Calculated properties

CCSD(T)//PBE0-D3(BJ) gives the gas-phase reaction vtms → SiH(CH3)3 + C2H2 (vtms: vinyltrimethylsilane, SiC5H12) (remark: the same calculation in ωB97M-V missed its lab check on main-group barriers) a single-step activation enthalpy at 298 K of 380.8 kJ mol⁻¹. BEEF-vdW on rev-vdW-DF2 geometries gives an ordered monolayer of the phosphonic acid C12H27O3P (R-PO(OH)2 → RPO3* + H2, R = dodecyl) on bare Cu(100) surface (remark: not checked against measurements; a small difference, which magnifies errors) an incremental reaction energy per added molecule (3.94 → 4.51 nm⁻², negative if exothermic) of 1.2 eV and an incremental reaction energy per added molecule (4.51 → 5.26 nm⁻², negative if exothermic) of 5.6 eV. PBEsol on HSE06 geometries gives Cd on Si's site in diamond cubic Si (space group Fd-3m) (charge -1, spin 1/2, about Cs symmetry, nucleus: Si with 4 Si at 2.35 to 2.36 Å, 3.72 Å from the atom with the most spin) (remark: sensitive to the k-mesh; the isotropic part lacks core polarization) an A_iso(²⁹Si) of -15.6 MHz and a silicon-29 dipolar hyperfine coupling constant (A∥ − A_iso)/2 of -3.81 MHz. r²SCAN predicts that Zn_i in amorphous TaC (relaxation started from the biggest holes in the network, averaged over sites) (remark: not checked against measurements; a learned potential made the glass; the glass settled further at some sites) has a formation energy in the Zn-rich limit (bulk Zn reference) of 0.29 eV. transition-state theory on RPBE with r²SCAN+rVV10's prefactor predicts that a single Ru adatom on Ir(100) (remark: the same calculation in r2SCAN+rVV10 missed its lab check on barriers; the prefactor is assumed, and may be tenfold off) has a rate constant kex(25 °C) per path for exchange with a surface atom of 0.94 s⁻¹, a rate constant kex(100 °C) per path for exchange with a surface atom of 310 s⁻¹, a rate constant kex(250 °C) per path for exchange with a surface atom of 220000 s⁻¹ and a rate constant kex(400 °C) per path for exchange with a surface atom of 8.7e+06 s⁻¹. transition-state theory on rev-vdW-DF2//r²SCAN+rVV10 (no better than guessing on published processes) predicts that the initial uptake of bis(cyclopentadienyl)dihydridomolybdenum with no inhibitor on bare C54-TiSi2(001) versus amorphous SiO2 with 4.1 OH per nm² (precursor at 10 Pa) (remark: this method missed its lab check on sticking probabilities; first steps on ideal surfaces, not a film's selectivity; one patch of a glass that a learned potential made; the slab has a lower form; this approach missed its lab check on selectivity; uptake on SiO2 may be too high; uptake on TiSi2(001) may be too high) has a log10 of the uptake rate ratio, TiSi2(001) versus SiO2, 350 °C of 6.5. r²SCAN gives V_O with added F near the a-HfO2/a-InGa3Zn2O8 interface (at a depth of 6.3 Å in amorphous InGa3Zn2O8 from interface 1) (remark: one site in one model; a nearby site is lower; a lower state of another sort isn't counted; a lower structure may be missing; includes a wider rearrangement of the stack; not checked against measurements) a binding energy with respect to atomic F (positive = exothermic binding) at EF = EV of amorphous InGa3Zn2O8 of 4.78 eV and an energy released on binding a free F atom, with the Fermi level at mid-gap of amorphous InGa3Zn2O8 of 5.64 eV. B2GP-PLYP-D3(BJ)//ωB97X-D3(BJ) gives the gas-phase dissociative ionization e⁻ + SiMe3(OiPr) → SiMe3⁺ + OiPr + 2 e⁻ (remark: not checked against measurements) a thermodynamic threshold energy at 0 K of 11.28 eV. r²SCAN + transition-state theory with r²SCAN vibrations gives the Si atom adsorbed on Si-terminated C54-TiSi2(011) (top atoms shifted to the lowest form found in the cut's own cell, with a the shortest axis and c the longest) (remark: this method missed its lab check on pure metals' adatoms; its lowest form is Si vacancy plus 2 × Si adatom; a lower path may exist; this form of the face wouldn't be stable in equilibrium) a log10 D of the defect itself, not weighted by its concentration, in cm²/s at 300 °C across [-100] of -11.9. RPBE on r²SCAN geometries predicts that Ru diffusion by exchange with a vacancy in tantalum nitride (TaN) (space group P-6m2) (replacing tantalum, with a tantalum-site vacancy as its partner) (remark: not checked against measurements; activation energies built on it missed their lab check) has an in-plane migration barrier, (001) plane of 3.59 eV, an upper bound on the migration barrier for three-dimensional diffusion of 4.43 eV and an E_saddle,max (solute hops) − E_min (solute–vacancy pair) of 3.19 eV. r²SCAN-D4//ωB97X-D3(BJ) gives the gas-phase dissociative electron attachment e⁻ + MeOCH2CH2OMe → CH3OCHCH2OCH3⁻ (as loosely held pieces) + H (parent molecule: 1,2-dimethoxyethane) (remark: not checked against measurements) a thermodynamic threshold energy at 0 K of 2.55 eV. HSE06 (partly with r²SCAN force constants) + T-matrix and Boltzmann transport predicts that Be at the Mg position in magnesium oxide (MgO) (charge state 0, optimized geometry with off-center Be) (remark: the same calculation in r2SCAN missed its lab check) has a κL at 300 K with 1 × 10¹⁷ defects/cm³ of 54.8 W m⁻¹ K⁻¹, a phononic thermal conductivity at 300 K with 1 × 10¹⁸ defects per cubic centimeter of 54.7 W m⁻¹ K⁻¹, a phonon thermal conductivity at 300 K and a defect density of 1 × 10¹⁹ cm⁻³ of 53.4 W m⁻¹ K⁻¹, a kph (300 K, defect conc. 1e20 cm⁻³) of 44.5 W m⁻¹ K⁻¹ and a phononic thermal conductivity at 300 K with 1 × 10²¹ defects per cubic centimetre of 25.5 W m⁻¹ K⁻¹. transition-state theory on optB88-vdW//r²SCAN+rVV10 gives the reaction [C2H6N]* + Ru(tmm)(CO)3 → [C2H6N]Ru(tmm)(CO)2* + CO (Ru(tmm)(CO)3 = tricarbonyl(trimethylenemethane)ruthenium) at a full inhibitor layer of bis(dimethylamino)dimethylsilane (bound by SiMe2(NMe2)2 → SiC4H12N* + C2H6N*; 1.1 per nm²) on bare TiN(100) surface (A = 1.78 nm², P = 10 Pa) (remark: not checked against measurements; its electronic state is in doubt; with estimated vibrations) an Arrhenius activation energy at 250 °C, relative to the adsorbed state of 1.63 eV, a decadic logarithm of the rate coefficient in s⁻¹ for reaction out of the adsorbed state at 250 °C of -2.7 and a log10 of the reactive sticking probability at 250 °C of -18.6. PBEsol ΔSCF on r²SCAN+rVV10 geometries gives an N atom (in a molecule with no bond to the surface; bonded to 2 H and C; accepting an H bond from O) of intact adsorbed aniline on hydroxylated α-Al2O3(0001) surface with 15.3 bridging OH groups per nm² (0.73 nm⁻² coverage) (remark: not checked against measurements) a N 1s binding energy shift relative to N bonded to 2 H and C in gas-phase aniline of -0.53 eV. r²SCAN with HSE06 band edges predicts that Cr at the La position in A-lanthanum oxide (each chemical potential set to the energy per atom of the pure element) (remark: not checked against measurements) has a midgap formation energy of 4.47 eV and a favored charge state for the Fermi level at the gap center of 1 e. r²SCAN ΔSCF on r²SCAN+rVV10 geometries predicts that a surface Si atom (bonded to 4 Ni and Si, and to C of the adsorbate; 0.2 Å above the adsorbate-free surface's top heavy atom; one of 2 alike) beside intact adsorbed C2H2 on bare NiSi(010), in the setting Pnma, whose b is the shortest axis (coverage 0.89 per nm²) (remark: its lab check passed, but had no case like this; the thin slab distorts; the surface is metastable, as it has a lower form) has a Si 2p3/2 binding energy (referenced to the Fermi level, calibrated to one measured line) of 99.21 eV, a silicon 2p3/2 core-electron binding energy shift (ΔCEBE) from the same level in the substrate of -0.36 eV, a Si 2p3/2 initial-state shift vs. the substrate line of -0.48 eV and a core-hole screening contribution to the Si 2p3/2 BE shift relative to the substrate signal of 0.12 eV. one-shot HSE06 on r²SCAN+rVV10 orbitals and geometries gives a free-standing (101) slab of polar orthorhombic (Pca21) HfO2 with 8 cation layers (polar axis [001], (1×2) surface cell of 73 Å² with 3 × (OH⁻ adsorbed on the P+ surface, H⁺ on the P− surface)) (remark: not checked against measurements; sensitive to the arrangement of H; the k-mesh can miss a band edge) an electron affinity from the bulk CBM at the positive polar surface of 1.22 eV and an electron affinity χ of the negatively poled surface, referenced to the bulk conduction band minimum of 0.39 eV. PBEsol ΔSCF on r²SCAN+rVV10 geometries gives an N atom (bonded to 2 C and Sn, and to Ga of the surface) of intact adsorbed Sn(NMe2)4 on pristine surface of amorphous InGaZnO4 (0.86 nm⁻² coverage) (remark: its lab check passed, but had no case like this; one small patch, and a learned potential made the glass) a N 1s binding energy (referenced to the vacuum level of the adsorbate-free surface, calibrated to one measured line) of 404.38 eV. ωB97X-D3(BJ) predicts that gaseous Pt(allyl)2⁺ (doublet, cation of: bis(allyl)platinum) has a minimum Pt–C distance between central atom and ligand of 2.129 Å, a maximum Pt–C distance (central atom to ligand) of 2.184 Å and an allyl-Pt-allyl angle of 160 degrees. ωB97M-V//PBE0-D3(BJ) predicts that the gas-phase reaction MnCl2 → MnCl + Cl has a bond-breaking enthalpy at 298 K of 447.6 kJ mol⁻¹, a ΔGr at 298 K and 1 bar of 410 kJ mol⁻¹, a ΔGr at 500 K and 1 bar of 382 kJ mol⁻¹ and a ΔGr at 700 K and 1 bar of 355 kJ mol⁻¹. HSE06 on r²SCAN+rVV10 geometries gives the antipolar Pbca phase of Hf0.5Zr0.5O2 with Ga substituted on 6.25% of the cation sites and 1.56% of the O sites vacant for charge compensation (film constrained in plane to the (001) net of the polar phase, biaxially strained by -3%, own lowest-energy orientation, alloy modeled by one Hf15Zr15Ga2O63 SQS) (remark: not checked against measurements) a theoretical energy band gap (counting any defect levels) of 5.19 eV. PBEsol + dilute-defect thermodynamics predicts that rhodium silicide (RhSi) (space group P2_13) (off-stoichiometric, +0.2 at.% Rh) (remark: the same calculation in r2SCAN missed its lab check on diffusion in compounds) has an effective activation energy for Rh vacancy-mediated diffusion at 300 °C (formation + migration) of 5.17 eV, an effective activation energy for Si vacancy-mediated diffusion at 300 °C (formation + migration) of 1.14 eV, an Ea = E_f + Em for diffusion mediated by Rh antisite-vacancy pairs at 300 °C, effective value of 1.13 eV, a total effective activation energy Q for diffusion by Rh_i at 300 °C, sum of interstitial formation and migration terms of 4.39 eV and a total effective activation energy Q for diffusion by Si_i at 300 °C, sum of interstitial formation and migration terms of 6.79 eV. PBE0-D3(BJ)/SMD//B3LYP-D4 predicts that aqueous Si-N scission with the HF/H3O⁺ pair as the etchant (Si(NH2)3-NHBH2 cluster for SiBN) (reactants plus 3 explicit H2O, preformed etchant complex conc. 1 M, associative mechanism) (remark: this method missed its lab check; the change with temperature is unreliable; probably overstates the barrier, as another protonated group would leave first; ωB97M-V's Si-N barriers are far below those from measured etch rates) has a log10 of the per-bond transition state theory rate in s⁻¹ at 80 °C with 1 M preformed etchant complex of -4.2. ωB97M-V//ωB97X-D3(BJ) predicts that gaseous SeCl3⁻ (anion of: selenium trichloride) has a 2S+1 (ground state) of 1. r²SCAN+rVV10 predicts that a freestanding (001)-oriented brookite (Pbca) TiO2 film 6 cation layers thick (indices for (a, b, c) = (9.2, 5.4, 5.1) Å, 1 NH3(ads) per 50 Å² on each side) (remark: not checked against measurements; sensitive to the arrangement of H; the k-mesh can miss a band edge) has an electron affinity E_vac − EC (bulk EC, avg. of both faces) of 3.67 eV. RPBE//r²SCAN+rVV10 predicts that the etch reaction 1/2 In2O3(s) + 3 iPrOH(g) → In(OiPr)3(g) + 1.5 H2O(g) of In2O3 (bulk) (space group Ia-3) (remark: only r2SCAN+rVV10 has a lab check's verdict) has an energy change of the overall reaction per etched atom of 1.64 eV. r²SCAN predicts that a freestanding (101) thin film (t = 2.97 nm) of tungsten disilicide (WSi2) (space group I4/mmm) (slab of 30 atomic layers cleaved to leave Si 0.99 Å above the underlying W plane on each face) (remark: this method missed its lab check on elements' work functions) has a work function Φ of 5.11 eV. ωB97M-V//ωB97X-D3(BJ) gives the gas-phase dissociation TaCl2Br⁻ → TaClBr⁻ + Cl (remark: not checked against measurements; a ground state's spin is unsure) an E_diss at 0 K of 4.60 eV. RPBE//rev-vdW-DF2 predicts that BHN(C(CH3)(NCH3))(CH3)/Rh(111) (remark: the same calculation in rev-vdW-DF2 missed its lab check; some starts fell apart, so it may be short-lived) has a formation energy ΔEf with respect to gaseous BH3, NH3, CH4 and H2 of 3.55 eV. transition-state theory on ωB97M-V//r²SCAN+rVV10 gives Si2H6 adsorbed on Cl-covered Si0.5Ge0.5(100)-(2×1) in which both atoms of every dimer carry one Cl each (A = 1.22 nm², P = 10 Pa) (remark: not checked against measurements; a lower, reacted state exists; one random arrangement of the alloy) a base-10 logarithm of the equilibrium fractional coverage of the intact adsorbate at 250 °C, without reactions of -8.7. detailed balance with unit sticking on r²SCAN+rVV10//rev-vdW-DF2 gives CH4 on tetragonal MoSi2(112) with Si termination (remark: the same calculation in rev-vdW-DF2 missed its lab check on binding energies) a log10(k_des/s⁻¹) at 200 °C of 11.2, a log10(k_des/s⁻¹) at 300 °C of 11.3 and a log10(k_des/s⁻¹) at 400 °C of 11.3. r²SCAN+rVV10 predicts that a 5-layer stack of WSe2 in AbA CaC AbA BaB AcA stacking (sites lettered from the bottom, anions in capitals) (remark: not checked against measurements) has a Γ-point valence band edge referenced to the upper vacuum level of -5.121 eV, a wavefunction weight on layer 1 from the bottom at the valence band edge Ev of 3 %, a wavefunction weight on layer 2 from the bottom at the valence band edge Ev of 17 %, a wavefunction weight on layer 3 from the bottom at the valence band edge Ev of 36 %, a wavefunction weight on layer 4 from the bottom at the valence band edge Ev of 34 % and a wavefunction weight on layer 5 from the bottom at the valence band edge Ev of 10 %.